Simulation summary

C10H8N2S (P-1), at 3 GPa / r2SCAN+D3(BJ) / calculated direct band gap: 3.231 eV
Ag₂CuAu₉ (C2/m), (100) in-plane biaxial strain of +1.5% / optB88-vdW / density of states within about 0.4 eV of the Fermi energy: 0.267 states/eV per atom
Sc₃RuIr₂Pb₃ (P-62m) / PET-OMAD-S (machine-learned potential) (remark: without LO-TO splitting) / top zone-centre optical mode: 235 1/cm
PbMgYTaO₆ (F-43m) / DFT (r2SCAN) / volume per atom: 12.4 Å³ per atom
V₅Al₄ (I4/mmm) / DFT (r2SCAN) / density of states within about 0.2 eV of the Fermi energy: 0.527 states/eV per atom
NiPtOCl2 (C2/c) / MACE-MPA-0 (machine-learned potential) (remark: doubtful: it relaxed to a cell whose proportions differ from the given one's by over 8%; without LO-TO splitting) / top zone-centre optical mode: 421 1/cm
Ti₆O (P-31m), (11-20) in-plane biaxial strain of -2.4% / GFN1-xTB (tight binding) / strain energy: 12.15 meV/atom / average of the two in-plane principal stresses (tension taken as positive): -6.173 GPa
V₆NiGa (Pm-3) / DFT (PBEsol) / calculated VBM–CBM gap: 0.00 eV
ZrTiNi4Te6 (Pm) / rev-vdW-DF2 / formation energy per atom: -0.50 eV atom⁻¹
FeVP₂O₈F₂ (P-1) / GAM / largest local spin magnetic moment μ_spin: 4.114 μB
Ti₅Co₄Ag (P4/mmm) / EAM (force field) (remark: doubtful: it relaxed to a cell whose proportions differ from the given one's by over 8%) / modulus of rigidity (Hill average): 39.71 GPa / VRH-averaged elastic modulus E: 108.0 GPa / C11: 174.6 GPa / C12: 84.94 GPa / C13: 124.2 GPa / C33: 145.0 GPa
Sr₄AgCu₃ (Pmm2), under uniaxial strain of +1% in the [100] direction, other dimensions fixed / DFT (PBEsol) / calculated VBM–CBM gap: 0.00 eV
Sc₂SnSb (Cmcm) / DFT (r2SCAN) / a-axis length: 4.239 Å / b-axis lattice constant: 22.56 Å / lattice parameter c: 4.127 Å / density ρ: 5.560 g cm⁻³ / ⟨dNN⟩: 2.892 Å
Co₂FeSi (P4₂/mmc) / DFT (r2SCAN) (remark: doubtful: it includes the strain energy of another functional's geometry) / energy relative to the ordered Fm-3m structure: 84.67 meV/atom
Fe₅Sn₂Si (Cmmm) / PET-OMat-S (machine-learned potential) (remark: not the ground state) / bulk elastic modulus: 34 GPa
molybdenum disulfide (MoS₂) (Pa-3), 2 GPa / WC / magnetic moment per atom: 0.57 μB/atom